First-principles data

1. Co(iPr-dad)2 adsorbed on Co/Si-terminated CoSi(100) precovered with 5.1 Cl per nm², 1.56 nm² cell, iPr-dad: 1,4-diisopropyl-1,4-diazabutadiene: r2SCAN+rVV10//rev-vdW-DF2 (remark: the same calculation in rev-vdW-DF2 missed its lab check on clean surfaces; the energy of spin polarization is rev-vdW-DF2's; the slab's lower magnetic state isn't used) adsorption energy, with more negative values meaning stronger binding -1.70 eV
2. bixbyite In₂O₃, Pb_In, C2-symmetric In site, charge +1, no free-carrier scattering: PBEsol (partly with r2SCAN force constants) + T-matrix and Boltzmann transport (remark: the same calculation in r2SCAN missed its lab check on dopants that give free carriers; the defect's scattering is probably a little low) 300 K lattice thermal conductivity at a defect density of 1E17 cm-3 12.8 W/m-K, phonon thermal conductivity at 300 K and a defect density of 1 × 10¹⁸ cm⁻³ 12.8 W/m-K, κL at 300 K with 1 × 10¹⁹ defects/cm³ 12.7 W/m-K, lattice thermal conductivity at 300 K for a defect concentration of 1 × 10²⁰ cm⁻³ 11.8 W/m-K, lattice thermal conductivity at 300 K for a defect concentration of 1 × 10²¹ cm⁻³ 8.52 W/m-K
3. the reaction (CH3)2NNH2* → N(CH3)2* + NH2* on Ru(0001) precovered with 1.3 dmbd per nm², 1.59 nm² cell, dmbd: 2,3-dimethylbutadiene: RPBE//rev-vdW-DF2 (remark: any barrier to entering the layer is left out) apparent activation energy relative to the gas-phase reactant 0.28 eV
4. TiC (space group Fm3̄m), Snᵢ: r²SCAN (remark: not checked against measurements; it pushes an atom of C off its site) dissolution energy of Sn, referenced to bulk Sn 9.60 eV
5. hexagonal La₂O₃ (space group P3̄m1), Si_La, charge 0, spin 1/2, about Cs symmetry, nucleus: Si with 4 O at 1.65 to 1.68 Å, part of the defect, 3.95 Å from the atom with the most spin: DD-PBE0 on HSE06 geometries (remark: this charge is never the stable one; probably depends on the cell's size) atomic spin population (Voronoi partitioning) 0.004 electrons
6. amorphous InGaZnO₄ with an amorphous Al₂O₃ overlayer, In atom (bonded to 5 O at 2.04 to 2.32 Å; 3.2 Å from the defect's centre; 0.9 Å into the amorphous InGaZnO4 from the interface) at an O vacancy with added N (charge +4; spin moment 1 μB; 3.4 Å into the amorphous InGaZnO4 from the interface) in a stack: PBEsol ΔSCF on HSE06 geometries (remark: atoms' shifts narrowly missed their lab check; one small model of the interface; the mean of any spin-split line; includes a wider rearrangement of the stack; an unsure alignment; atoms move off their sites; the defect has rebonded away from its first site) In 3d binding energy shift with respect to the same atom without the defect 0.43 eV
7. fluorinated monoclinic HfO2(-111), with 18.3 F per nm², reaction Hf* + F* + HCOOH(g) → Hf(HCOO)* + HF(g) at a top Hf atom (originally bonded to 6 F; already out on the surface, 6.3 Å from its lattice site), in a rebuilt form of the surface, 1.31 nm² cell: rev-vdW-DF2//r2SCAN+rVV10 (remark: not checked against measurements; includes a rearrangement of the surface; the surface has many rebuilt forms, and lower ones may exist; the surface is metastable, as it has a lower form) ΔE_rxn for the ligand-uptake step 0.00 eV
8. alpha-quartz SiO2 (space group P3221), C on O's site next to interstitial Cu, net spin 1 μB at charge -2 and 0 μB at charge -3, in a metastable form at charge -3: r²SCAN (remark: one charge is never the lowest (negative U); an unsure charge correction; such values missed their lab check) 0 K emission peak width (FWHM) for capture of a VBM hole by the -3 charge state 0.55 eV
9. Al₈SbAs₇ (space group F4̄3m), Si_Al, an ordered alloy, on the 16e site with 3 As + 1 Sb neighbours at a mean 2.49 Å: DD-RSH-CAM (remark: this method missed its lab check) most positive stable charge 1 e, q_min (lowest stable charge state) 0.00 e
10. amorphous In-Ga oxide (In:Ga = 2:1), O atom (bonded to 2 In and 1 Ga; 3.97 Å from the defect) at an O vacancy holding one H (charge +1; as H on metal; the missing O was bonded to 4 In; nearest metals In at 2.1 Å, In at 2.1 Å, In at 2.4 Å, In at 2.5 Å and Ga at 3.4 Å): r²SCAN (remark: such values missed their lab check; a learned potential made the glass) ¹⁷O C_Q 5.03 MHz, quadrupole asymmetry parameter η 0.73
11. missing oxygen atom in amorphous In-Ga-Sn oxide with In, Ga and Sn in the atomic ratio 4:1:1: r²SCAN (remark: a learned potential made the glass; probably too shallow; leaves out levels buried in the valence band; some of its traps are shallow in r2SCAN, and may ionise in a larger cell) σ of the occupied KS defect level over sites, charge 0 0.31 eV
12. amorphous In-Ga-Zn oxide (In:Ga:Zn = 2:1:3), Zn atom (bonded to 5 O at 1.95 to 2.41 Å), defect-free, quenched sample 4: LAK on r2SCAN geometries (remark: such values missed their lab check; a learned potential made the glass) ⁶⁷Zn quadrupolar coupling constant C_Q 17.3 MHz
13. hydroxylated monoclinic HfO2(001), with 7.6 bridging OH per nm², C atom (in C4H12HfN2; bonded to 3 H and N; one of 4 alike) of the adsorbed product of the step O-H* + O-Hf(NMe2)3* → (O)2Hf(NMe2)2* + HNMe2 (earlier: Hf(NMe2)4 binds at O-H and loses NMe2 as HNMe2), coverage 0.95 per nm²: PBEsol ΔSCF on r2SCAN+rVV10 geometries (remark: not checked against measurements; the product may have lower forms) C 1s core-level shift (CLS) vs. C bonded to 3 H and N in gas-phase TDMAH, averaged over 8 such atoms -0.42 eV
14. amorphous Ga-Zn oxide (Ga:Zn = 1:5), O atom (bonded to 3 Zn; 3.91 Å from the defect) at an O vacancy holding one H (charge -1; as H on metal; the missing O was bonded to 1 Ga and 2 Zn; nearest metals Ga at 1.5 Å, Zn at 1.5 Å, Zn at 1.9 Å, Zn at 3.1 Å and Zn at 3.2 Å): r²SCAN (remark: not checked against measurements; a learned potential made the glass; it may ionize in a larger cell; metals trap two of the electrons, and in HSE06 such forms are almost never as stable as charge +1; without the cell's charged background, about 0.2 eV higher per unit of positive charge; with the core hole its sign may differ) initial-state chemical shift of the O 1s binding energy from its mean in the defect-free film -0.63 eV, initial-state ΔBE(O 1s) vs. the same atom without the defect -0.09 eV
15. Si(CH₃)₂(CHCH₂)(ads) → Si(CH₃)(CHCH₂)(ads) + CH₃(ads) on Al/Cu-terminated θ CuAl₂(101): rev-vdW-DF2 (remark: this method missed its lab check) intrinsic activation energy of the surface step, from the adsorbed reactant 0.92 eV
16. pristine CoSi₂(111) terminated by a complete Si–Co–Si triple layer, Ta atom (bonded to 5 F, and to Co and Si of the surface) of intact adsorbed TaF5, coverage 0.91 per nm²: r2SCAN+rVV10 (remark: partly dissociated, with a bond stretched by over 18%) minimum bond distance r_min(Ta–F) 1.85 Å, maximum Ta–F bond length 2.31 Å, adsorbate–surface Ta–Co bond length 2.48 Å, adsorbate–surface Ta–Si bond length 3.11 Å, height along the surface normal, measured from the adsorbate-free slab's topmost heavy atom 2.1 Å
17. β-Si₃N₄(0001) slab capped with 6.0 OH/nm² and 6.0 NH/nm², etch step (*N)2(*NH)Si(OH) + HF(g) + NH3(g) → (*N)(*NH)SiF(OH) + *NH + NH3(g) (HF breaking the Si-N back bond (to *N), with NH3 as the proton's relay), 1.50 nm² cell: r2SCAN+rVV10 (remark: the surface is metastable, as it has a lower form) zero-point vibrational energy (ZPVE) correction to the reaction energy, with reactants and products at infinite separation 0.10 eV
18. beta-Ga₂O₃, In_Ga-V_O, in its lowest form at each charge: HSE06 (remark: the pair may not be bound; not checked against measurements) shift of the defect formation energy on -1.5% hydrostatic volume change, q = +2, Fermi level pinned at the valence band maximum 205 meV, shift of the defect formation energy on +1.5% hydrostatic volume change, q = +2, Fermi level pinned at the valence band maximum -213 meV, change in defect formation energy at -2% biaxial strain in the (001) plane for charge state +2, with the Fermi level at the VBM 251 meV, change in defect formation energy at +2% biaxial strain in the (001) plane for charge state +2, with the Fermi level at the VBM -164 meV, strain-induced shift in formation energy for charge state q = +2 with EF at the valence band maximum, uniaxial stress along [100], ε = -1% -15 meV, strain-induced shift in formation energy for charge state q = +2 with EF at the valence band maximum, uniaxial stress along [100], ε = +1% 10 meV
19. rutile GeO₂ (space group P4₂/mnm), Si_Ge-V_Ge, charge -3, spin 1/2, about C1 symmetry, nucleus: Ge with 6 O at 1.74 to 1.95 Å, 1.93 Å from the atom with the most spin: HSE06 CQ(⁷³Ge) 42.0 MHz, η 0.10, atomic spin population (Voronoi partitioning) -0.006 electrons, atomic s spin population ρs (PAW sphere) -0.003 electrons, PAW-sphere p spin population of the atom -0.007 electrons, d-orbital spin population in the atom's PAW sphere -0.001 electrons
20. pristine Ir(111) slab, band of the Ir-H stretch of IrH bonded to 9 Ir (one mode per cell) at the reacting site after the step H2O → OH* + H* (H2O dissociates at a bond to H), 1.0 nm² cell: r2SCAN+rVV10 (remark: such values missed their lab check in r2SCAN+rVV10; the product may have lower forms) ν̃_harm 2134 cm-1, anharmonic frequency (Morse estimate) 2047 cm-1, harmonic wavenumber ν̃ of the deuterated analogue (D instead of H) 1513 cm-1
21. MoOF₄* on F-precovered Mo(110), 10.7 F nm⁻², 1.12 nm² cell: rev-vdW-DF2 (remark: the layer rearranges into a higher form than its reference, and a lower one may exist; an adsorbed state may be short-lived; the layer has a lower arrangement that the search missed) adsorbate net charge from Bader charge analysis -1.50 e, adsorbate-induced work function change 0.72 eV, maximum harmonic vibrational wavenumber of the adsorbate 645 cm-1
22. NiCp(NO) adsorbed on Si-terminated NiSi2(111) precovered with 7.8 H per nm², 1.15 nm² cell: rev-vdW-DF2 (remark: the layer rearranges into a higher form than its reference, and a lower one may exist) length of the Ni–N bond in the adsorbed state 1.87 Å, length of the N–O bond in the adsorbed state 1.51 Å
23. silicon vacancy close to the interface between a SiO₂ overlayer and 4H-SiC(11̄00), 1.9 Å into the 4H-SiC from interface 1, at a site bonded to 4 C: HISS (remark: one site in one model; the same calculation in HSE06 missed its lab check) ε(-2/-3) − E_VBM, 4H-SiC 3.48 eV
24. amorphous InGaZnO4 (cooled at 3 K/ps), O atom (bonded to 2 In and 2 Ga at 1.89 to 2.25 Å), defect-free, quenched sample 6: r2SCAN with semicore states (remark: such values missed their lab check; a learned potential made the glass) ¹⁷O C_Q -2.41 MHz
25. wurtzite GaN (space group P6₃mc), Fe_Ga-Mg_Ga, charge 0, spin 2, about Cs symmetry, nucleus: Ga with 4 N at 1.93 to 1.96 Å, 3.2 Å from the atom with the most spin, mean of 2 alike: HSE06 (remark: the isotropic part lacks core polarization) isotropic hyperfine parameter a(⁶⁹Ga) 18.8 MHz, anisotropic part (A∥ − a_iso)/2 of the ⁶⁹Ga hyperfine interaction 2.04 MHz
26. clean (110) facet of RuO₂, ordered monolayer of the sulfonic acid C6H6O3S (R-SO3H → RSO3* + H*, R = phenyl, H* on a surface anion), 2.55 molecules per nm², 1 per cell: optB88-vdW on rev-vdW-DF2 geometries (remark: not checked against measurements; r2SCAN+rVV10's magnetism here may be an artefact; noisy by about 0.05 eV) work function of the unfunctionalized surface 5.75 eV
27. non-crystalline Ga-Zn oxide of metal composition Ga:Zn = 5:1, O atom (bonded to 2 Ga and 1 Zn; 2.67 Å from the defect) at an O vacancy (charge 0; the missing O was bonded to 2 Ga and 1 Zn; nearest metals Ga at 1.6 Å, Ga at 1.6 Å, Zn at 2.3 Å, Ga at 2.9 Å and Ga at 3.2 Å): r²SCAN (remark: such values missed their lab check; a learned potential made the glass) ¹⁷O C_Q 5.71 MHz, quadrupole asymmetry parameter η 0.49
28. Ti2AlN (space group P63/mmc), Na migration by the vacancy mechanism, on Al's site, paired with a vacancy of Al: RPBE on r2SCAN geometries (remark: the same calculation in r2SCAN missed its lab check) activation energy of diffusion at a fixed vacancy concentration 0.70 eV
29. bare Cu(110), ordered monolayer of the amine C4H11N (R-NH2 → RNH2*, R = butyl), 4.46 molecules per nm², 2 per cell: rev-vdW-DF2 (remark: this kind of calculation missed its lab check) molecular layer thickness, taken as the vertical distance from the uncoated surface's top atom to the layer's top atom, H not counted 6.3 Å
30. layered hexagonal phase of ZnO with zirconium on 4.17% of the cation sites and a compensating cation-vacancy concentration of 4.17% of those sites, constrained to stay flat, stress-free, one quasi-random Zn44Zr2O48 cell: LDA (remark: not checked against measurements) unit-cell dimension a 3.383 Å, unit-cell parameter c 4.429 Å
31. amorphous GeSe, reaction Ge-Ge + HCl → Ge-Cl + H-Ge of one molecule with one Ge-Ge bond, at one 2.59 Å bond picked for a low product, with the attacked Ge bonded to 2 Se and 1 Ge, and the leaving Ge to 3 Se and 1 Ge at angles of 107°, 116° and 122° to the bond: rev-vdW-DF2 on r2SCAN+rVV10 geometries (remark: the same calculation in r2SCAN+rVV10 missed its lab check on reaction energies; a learned potential made the glass; the molecule splits at another bond first) ΔEr with respect to the isolated gas molecule and the empty glass host (exothermic if < 0) -0.40 eV
32. non-crystalline In-Ga oxide of metal composition In:Ga = 1:5, Ga atom (bonded to 4 O; 3.34 Å from the defect) at an O vacancy (charge +2; the missing O was bonded to 1 In and 2 Ga; nearest metals In at 2.3 Å, Ga at 2.5 Å, Ga at 2.9 Å, Ga at 3.1 Å and Ga at 3.3 Å): r²SCAN (remark: such values missed their lab check; a learned potential made the glass; includes a lasting rearrangement of the glass) ⁷¹Ga quadrupole coupling constant (C_Q) -15.9 MHz, quadrupole asymmetry parameter η 0.45